At the LAK on r²SCAN geometries level, a Zn atom (bonded to 4 O; 3.92 Å from the defect) at an O vacancy (charge +2; the missing O was bonded to 2 In and 2 Zn; nearest metals In at 2.2 Å, In at 2.4 Å, Zn at 2.7 Å, Zn at 2.9 Å and Zn at 3.1 Å) in a-InGaZnO₄ cooled at a rate of 270 × 10¹² K/s (remark: such values missed their lab check; a learned potential made the glass) shows a ⁶⁷Zn NMR quadrupolar coupling parameter C_Q of 30.8 MHz.